| crystal | symmetry | system | functional | remark | result | experimental value |
|---|---|---|---|---|---|---|
| CdPb2ZnO4 | Imm2 | at 7.5 GPa | HSE | - | electron effective mass m* 0.61 mₑ | - |
| CrPt | Pmma | - | r²SCAN | not the ground state; doubtful | average volume per atom 13 Å^3/atom | - |
| KLi2LaBi2 | P-3m1 | - | WC | - | hole effective mass mh* harmonically averaged over directions 0.448 mₑ | - |
| SrCaLa2CoTe2O12 | R3 | - | r2SCAN+rVV10 | - | net magnetic moment μ 0.2 Bohr magnetons per atom | - |
| Nb3MoN3 | Immm | - | GGA-PBEsol | - | average volume per atom 11 Å^3/atom | - |
| Ru2Co2Ag | I4mm | keeping the Ru2Co2Cu lattice | GGA-PBEsol | - | polycrystalline shear wave velocity 3.521 km s⁻¹; Debye temperature (elastic) 516.4 K | - |
| HfFe5 | F-43m | - | PET-OMat-S (machine-learned potential) | - | longitudinal wave speed cL in a polycrystal 5.065 km s⁻¹; polycrystalline shear wave velocity 2.653 km s⁻¹; Debye temperature (elastic) 376.6 K | - |
| full-Heusler YPd2Sb | - | - | mBEEF | - | E_form -1.0 eV/atom | - |
| BaSrRu2O6 | Imm2 | uniaxially strained by +1.5% along [001] | MS-PBEl | - | mean density of states in a window of roughly ±0.2 eV centred on EF 0.246 states/eV per atom; spin polarization P close to the Fermi level -89.02 %; largest single-site spin moment (m_max) 1.377 μB | - |
| Ca2Si3O8 | C2/m | - | TM | - | computed minimum vertical band gap 4.616 eV | - |
| orthorhombic SiSe2 | Ibam | -1.5% biaxial strain in the (001) plane | rev-vdW-DF2 | - | minimum optical phonon frequency ω_min at the Γ point (imaginary modes negative) 60.16 cm-1 | - |
| CoNi5 | P-62m | - | PBEsol+SOC | - | net magnetic moment μ 0.8 Bohr magnetons per atom | - |
| TiCoCu4 | F-43m | - | MACE-MPA-0 (machine-learned potential) | - | longitudinal wave speed cL in a polycrystal 5.206 km s⁻¹; polycrystalline shear wave velocity 2.517 km s⁻¹; Debye temperature (elastic) 362.7 K | - |
| Rb2KAg3Sb2 | R-3m | (10-10)-plane biaxial strain: -2% | GGA-PBEsol | doubtful | hole effective mass mh* harmonically averaged over directions 0.555 mₑ | - |
| Ti2PdAg | Fm-3m | - | r²SCAN | doubtful: the cell is unstable against strain in DFT | bulk modulus B0 136 GPa | - |
| In2Ga3P4Sb | Cm | uniaxially strained by -2.4% along [010] | GGA-PBEsol | - | electron effective mass m* 0.06 mₑ | - |
| CoPtRu2Si5 | P3m1 | - | r²SCAN | - | density 7.528 g/cm3; mean nearest-neighbor separation 2.314 Å; a-axis length 3.645 Å; lattice parameter c 11.43 Å; average of the 8 shortest interatomic distances from the Ru site 2.516 Å | - |
| NbV5 | Cmmm | - | r²SCAN | - | bulk modulus B0 185 GPa | - |
| IrPtAg2Al4 | P4mm | uniaxial [100] strain of +3%, laterally clamped | HSE | - | computed band-gap energy 0.0 eV | - |
| TaSe2 | R-3m | +2.4% uniaxial strain along [1-100] | r2SCAN+D3(BJ) | - | lattice parameter c 19.14 Å; density 8.241 g/cm3; mean nearest-neighbor separation 2.594 Å; min. Ta–1NN distance 2.594 Å; longest Ta–neighbour distance in the first coordination sphere 2.605 Å; average transverse strain -0.422 % | unstrained TaSe2 (CdCl2 type, R-3m): a = 3.446, c = 19.101 Å (X-ray powder diffraction), density 8.593 g/cm³ (powder, X-ray density) |
| delafossite PtCoO2 | - | [1-100]–[0001] shear strain: +3.38% | optB86b-vdW | - | mean density of states in a window of roughly ±0.2 eV centred on EF 0.207 states/eV per atom; mean magnitude of the group velocity on the Fermi surface 5.570 10⁵ m/s | - |
| ScCsSe2 | R-3m | - | HISS | - | average volume per atom 29 Å^3/atom | - |
| Bi2RuTiO6 | C2/m | under 8 GPa pressure | r²SCAN | - | a-axis length 5.820 Å; lattice constant b 5.388 Å; lattice parameter c 7.704 Å; density 9.143 g/cm3; mean nearest-neighbor separation 2.018 Å; min. O–1NN distance 1.898 Å | - |
| CrZn3Se4 | P-43m | (110)-layered antiferromagnetic order | GGA-PBEsol | - | average volume per atom 22 Å^3/atom | - |